According to r²SCAN ΔSCF on r²SCAN+rVV10 geometries, a C atom (bonded to 2 H, N and C; one of 3 alike) of intact adsorbed NEt3 on bare TiN(100) (coverage 0.86 per nm²) (remark: not checked against measurements) has an initial-state part of the C 1s shift (relative to C bonded to 2 H, N and C in gaseous NEt3, after adding the adsorbate-free surface's work function) of 0.76 eV.